crystal & space group & theory & remark & result \\
\hline
CrB-type zirconium monosilicide & - & HSE06 with spin–orbit coupling & - & intrinsic carrier concentration n$_{i}$ at T = 300 K 1.5e+21 cm⁻³; intrinsic carrier concentration n$_{i}$ at T = 600 K 1.5e+21 cm⁻³; intrinsic carrier concentration n$_{i}$ at T = 900 K 1.6e+21 cm⁻³ \\
AgAuAl$_{2}$O$_{4}$ & P$\bar{6}$m2 & r²SCAN with spin–orbit coupling & The undoped crystal's own electrons and holes change the coefficient by 10 μV/K or more up to 10¹⁸ per cm³ at 600 K and up to 10¹⁹ at 900 K, and the second set's often at heavier doping and lower temperature too. Those values hang on the gap, and on giving electrons and holes the same relaxation time. r2SCAN usually makes a gap too narrow. HSE06 gives these bands a gap of 1.36 eV & intrinsic carrier concentration n$_{i}$ at T = 600 K 2.9e+17 cm⁻³; intrinsic carrier concentration n$_{i}$ at T = 900 K 4.5e+18 cm⁻³ \\
YGaTe$_{3}$ & Ama2 & r²SCAN with spin–orbit coupling & The undoped crystal's own electrons and holes change the coefficient by 10 μV/K or more up to 10¹⁸ per cm³ at 600 K and up to 10¹⁹ at 900 K, and the second set's often at heavier doping and lower temperature too. Those values hang on the gap, and on giving electrons and holes the same relaxation time. r2SCAN usually makes a gap too narrow. HSE06 gives these bands a gap of 0.84 eV & intrinsic carrier concentration n$_{i}$ at T = 300 K 3.9e+14 cm⁻³; intrinsic carrier concentration n$_{i}$ at T = 600 K 1.6e+17 cm⁻³; intrinsic carrier concentration n$_{i}$ at T = 900 K 1.8e+18 cm⁻³ \\
As$_{2}$Te$_{2}$Se & R$\bar{3}$m & HSE06 with spin–orbit coupling & - & intrinsic carrier concentration n$_{i}$ at T = 600 K 7.1e+16 cm⁻³; intrinsic carrier concentration n$_{i}$ at T = 900 K 1.4e+18 cm⁻³ \\
Ba3Sb2P & P-62m & HSE06 with spin–orbit coupling & - & intrinsic carrier concentration n$_{i}$ at T = 300 K 6.8e+13 cm⁻³; intrinsic carrier concentration n$_{i}$ at T = 600 K 1e+17 cm⁻³; intrinsic carrier concentration n$_{i}$ at T = 900 K 1.7e+18 cm⁻³ \\
Cu2O3 & Fdd2 & HSE06 with spin–orbit coupling & - & intrinsic carrier concentration n$_{i}$ at T = 900 K 7.6e+16 cm⁻³ \\
Ag3Ga3SiSe8 & P-4 & r²SCAN with spin–orbit coupling & - & intrinsic carrier concentration n$_{i}$ at T = 900 K 6.5e+15 cm⁻³ \\
Ba$_{3}$Zn$_{2}$As$_{4}$ & C2/m & HSE06 with spin–orbit coupling & - & intrinsic carrier concentration n$_{i}$ at T = 300 K 3.3e+19 cm⁻³; intrinsic carrier concentration n$_{i}$ at T = 600 K 6.1e+19 cm⁻³; intrinsic carrier concentration n$_{i}$ at T = 900 K 9.2e+19 cm⁻³ \\
zinc tetraphosphide & P4$_{1}$2$_{1}$2 & r²SCAN with spin–orbit coupling & The undoped crystal's own electrons and holes change the coefficient by 10 μV/K or more up to 10¹⁸ per cm³ at 900 K, and the second set's often at heavier doping and lower temperature too. Those values hang on the gap, and on giving electrons and holes the same relaxation time. r2SCAN usually makes a gap too narrow. HSE06 gives these bands a gap of 1.55 eV & intrinsic carrier concentration n$_{i}$ at T = 600 K 7.8e+15 cm⁻³; intrinsic carrier concentration n$_{i}$ at T = 900 K 5.5e+17 cm⁻³ \\
MgCd$_{3}$O$_{4}$ & Cmmm & HSE06 with spin–orbit coupling & - & intrinsic carrier concentration n$_{i}$ at T = 900 K 2.1e+16 cm⁻³ \\
FeSi-type ruthenium monosilicide & P2$_{1}$3 & r²SCAN with spin–orbit coupling & The undoped crystal's own electrons and holes change the coefficient by 10 μV/K or more up to 10¹⁹ per cm³ at 300 K, up to 10²¹ at 600 K and up to 10²¹ at 900 K, and the second set's often at heavier doping and lower temperature too. Those values, of which some even have their sign reversed, hang on the gap, and on giving electrons and holes the same relaxation time. HSE06 gives these bands a gap of 0.64 eV & intrinsic carrier concentration n$_{i}$ at T = 300 K 7.2e+18 cm⁻³; intrinsic carrier concentration n$_{i}$ at T = 600 K 1.5e+20 cm⁻³; intrinsic carrier concentration n$_{i}$ at T = 900 K 4.9e+20 cm⁻³ \\
NbSe$_{2}$Br$_{2}$ & C2/m & r²SCAN with spin–orbit coupling & The undoped crystal's own electrons and holes change the coefficient by 10 μV/K or more up to 10¹⁹ per cm³ at 900 K, and the second set's often at heavier doping and lower temperature too. Those values, of which some even have their sign reversed, hang on the gap, and on giving electrons and holes the same relaxation time. r2SCAN usually makes a gap too narrow. HSE06 gives these bands a gap of 1.73 eV & intrinsic carrier concentration n$_{i}$ at T = 600 K 1.9e+16 cm⁻³; intrinsic carrier concentration n$_{i}$ at T = 900 K 1e+18 cm⁻³ \\
SrAl$_{2}$H$_{2}$ & P$\bar{3}$m1 & HSE06 with spin–orbit coupling & - & intrinsic carrier concentration n$_{i}$ at T = 300 K 7.9e+19 cm⁻³; intrinsic carrier concentration n$_{i}$ at T = 600 K 9.5e+19 cm⁻³; intrinsic carrier concentration n$_{i}$ at T = 900 K 1.2e+20 cm⁻³ \\
2H-MoS2 & P63/mmc & r²SCAN with spin–orbit coupling & The undoped crystal's own electrons and holes change the coefficient by 10 μV/K or more up to 10¹⁸ per cm³ at 900 K, and the second set's often at heavier doping and lower temperature too. Those values hang on the gap, and on giving electrons and holes the same relaxation time. r2SCAN usually makes a gap too narrow. HSE06 gives these bands a gap of 1.42 eV & intrinsic carrier concentration n$_{i}$ at T = 600 K 6.3e+15 cm⁻³; intrinsic carrier concentration n$_{i}$ at T = 900 K 3.5e+17 cm⁻³ \\
antiperovskite Nd$_{3}$InC & - & r²SCAN with spin–orbit coupling & The undoped crystal's own electrons and holes change the coefficient by 10 μV/K or more up to 10²¹ per cm³ at 300 K, up to 10²¹ at 600 K and up to 10²¹ at 900 K, and the second set's often at heavier doping and lower temperature too. Those values hang on the overlap, and on giving electrons and holes the same relaxation time. r2SCAN can close a real gap. In the DFT code and without spin-orbit coupling, HSE06 gives these bands no gap & intrinsic carrier concentration n$_{i}$ at T = 300 K 2.9e+20 cm⁻³; intrinsic carrier concentration n$_{i}$ at T = 600 K 4.8e+20 cm⁻³; intrinsic carrier concentration n$_{i}$ at T = 900 K 7.4e+20 cm⁻³ \\
Cu$_{2}$TeSe$_{3}$ & Cc & r²SCAN with spin–orbit coupling & The undoped crystal's own electrons and holes change the coefficient by 10 μV/K or more up to 10¹⁹ per cm³ at 600 K and up to 10²⁰ at 900 K, and the second set's often at heavier doping and lower temperature too. Those values hang on the gap, and on giving electrons and holes the same relaxation time. r2SCAN usually makes a gap too narrow. HSE06 gives these bands a gap of 0.97 eV & intrinsic carrier concentration n$_{i}$ at T = 300 K 6.4e+15 cm⁻³; intrinsic carrier concentration n$_{i}$ at T = 600 K 1.7e+18 cm⁻³; intrinsic carrier concentration n$_{i}$ at T = 900 K 1.8e+19 cm⁻³ \\